Calculated properties

| formula | symmetry | system | method | energy relative to the Cm order with 14% unlike pairs [meV/atom] |
|---|---|---|---|---|
| Pb2Sn2HgS5 | Cm | ordered, space group Cm, 38% unlike pairs | PBEsol | 0.448 |